r2SCAN meta-GGA gives tetragonal CuYOS (P4/nmm, no. 129) a hole effective mass m<sub>h</sub>* harmonically averaged over directions of 0.888 m0.